Computed values

Crystal; Symmetry; Theory; Result; experiment
CuInSnSe4; I-4; HSE06; "D_calc 5.398 g/cm^3; mean distance to the closest neighbouring atom 2.501 Å; a 5.715 Å; unit cell dimension c 11.55 Å; mean nearest-neighbour (NN) distance of selenium for a coordination number of 3 2.542 Å"; CuInSnSe4 (tetragonal): density 5.58 g/cm³ (calculated from X-ray cell)
Lu2SnTe; I-42d; HSE06; "D_calc 6.159 g/cm^3; mean distance to the closest neighbouring atom 2.940 Å; a 6.725 Å; unit cell dimension c 14.22 Å; mean nearest-neighbour (NN) distance of tin for a coordination number of 4 2.910 Å"; -